Computed values

1. CsSrAs (Pnma): r2SCAN+rVV10 hole effective mass along the b axis 2.4 m_e, hole mass along the a-axis 4.0 m_e, mh* along c 5.7 m_e
2. rhombohedral Cs2Cu3ZnF12 (R-3m): DFT-r2SCAN volume 14.9 Å^3/atom